Q: What does GGA-PBEsol give for zinc-blende InP (F-43m) (+2.4% uniaxial strain along [110])?
A: The E$_{strain}$ is 3.845 meV per atom and the uniaxial stress (tension positive) is 2.009 GPa.

Task: estimate the r2SCAN+rVV10 result for Ni$_{3}$Ta$_{8}$C (P422) (on the lattice of Ta8Si3C).
Answer: electronic density of states near the Fermi level (within about 0.4 eV) 0.776 states/eV per atom